1. Hf3ZrC2N2 (P4/mmm): DFT (LDA) E_f -1.66 eV/atom